First-principles data

With ωB97X-D3(BJ), we obtain for an intermediate of the gas-phase addition VOCl3 + BCl3 → V(BCl2O)Cl4 (singlet, with both the old and the new bonds) a B–Cl distance (bond broken in the reaction) of 2.02 angstrom, a Mayer bond order (MBO) of the B–Cl bond cleaved during the reaction of 0.67, a d(V–Cl) for the bond formed by the reaction of 2.38 angstrom, a MBO of the V–Cl bond that forms in the reaction of 0.76, a d(B–O) for the bond formed by the reaction of 1.47 angstrom and a MBO of the B–O bond that forms in the reaction of 0.86. Calculations on the precursor complex in the gas-phase ligand metathesis of InCl3 with BBr3 giving InBrCl2 and BBr2Cl (in the singlet electronic state) with ωB97X-D3(BJ) yield a d(B–Cl) for the bond formed by the reaction of 4.28 angstrom and a MBO of the B–Cl bond that forms in the reaction of 0.00. Calculations on the precursor complex in the gas-phase ligand metathesis of SnHCl3 with BH3 giving SnH2Cl2 and BH2Cl (in the singlet electronic state) with ωB97X-D3(BJ) yield a d(B–Cl) for the bond formed by the reaction of 3.70 angstrom and a MBO of the B–Cl bond that forms in the reaction of 0.00. Calculations on the precursor complex in the gas-phase ligand metathesis of WH2Cl4 with BH3 giving WH3Cl3 and BH2Cl (in the singlet electronic state) with ωB97X-D3(BJ) yield a d(B–Cl) for the bond formed by the reaction of 3.02 angstrom and a MBO of the B–Cl bond that forms in the reaction of 0.00. With ωB97X-D3(BJ), we obtain for the precursor complex in the gas-phase ligand metathesis of ZrH2Cl2 with BH3 giving ZrH3Cl and BH2Cl (in the singlet electronic state) a d(B–Cl) for the bond formed by the reaction of 3.91 angstrom and a MBO of the B–Cl bond that forms in the reaction of 0.00.